Simulation summary

| Compound | Space group | Theory | Remark | Formation enthalpy [eV/atom] |
|---|---|---|---|---|
| Cu12In3Sn | P4/mmm | vdW-DF2 | doubtful: it includes the strain energy of another functional's geometry | 0.2 |